crystal; symmetry; case; functional; result; lab value
Tb2PbC; P6_3/mmc; -; PBEsol; ΔHf -0.51 eV per atom; -
Ba2Al2GeSi; Imm2; -; r²SCAN+rVV10; ΔHf -0.44 eV per atom; -
Sc2Rh6C; Fm-3m; -; PBEsol with the coupling to phonons; Sommerfeld coefficient 14.47 mJ/(mol K²); -
barium thiocyanate; C2/c; -; r2SCAN; "crystal density 2.78 g/cm^3; E_hull (compound itself excluded from the hull) 165 meV atom⁻¹; E_coh 5.24 eV per atom"; -
LiCaAs; Pnma; -; HSE06+D3; average volume per atom 18.9 Å^3/atom; -
double perovskite Ba2YSbO6; Fm-3m; -; HSE06; theoretical electronic band gap 5.83 eV; -
LiAuIn4; I422; -; r2SCAN; "crystal density 8.44 g/cm^3; E_hull (compound itself excluded from the hull) 69 meV atom⁻¹; E_coh 2.65 eV per atom; N(EF) 0.37 per eV per atom"; -
Mo3NiB3; Cmcm; -; LDA; ΔHf -0.55 eV per atom; -
Sn2ClF3; P2_13; -; HSE06; theoretical electronic band gap 4.52 eV; -
diindium triselenide; P-3m1; -; HSE06+D3; theoretical electronic band gap 0.46 eV; In2Se3 (phase not stated): band gap = 1.36 eV
TlPN2; R32; -; r²SCAN+rVV10; "crystal density 8.52 g/cm^3; E_coh 4.12 eV per atom"; -
BaSbTe2; P4/mmm; wavelength: 532, thickness: 10; PBEsol; "chroma 11; solar-weighted absorptance of a planar surface 35 %; T_vis (daylight, 10 nm thick film) 37 %; spectral bandwidth of optical hyperbolicity 0.00 eV; 532 nm reflectivity contrast between light polarizations 8 points"; -